Computed values

BaSrCd2 in R3m, on the lattice of BaSrZn2 by HSEsol => near-Fermi-level density of states (DOS, window half-width ≈ 0.2 eV) 0.867 states/eV per atom, average Fermi velocity 3.422 10⁵ m/s
PtAgF4 in C2/m, No. 12 by DFT-PBEsol (remark: doubtful) => near-Fermi-level density of states (DOS, window half-width ≈ 0.2 eV) 0.840 states/eV per atom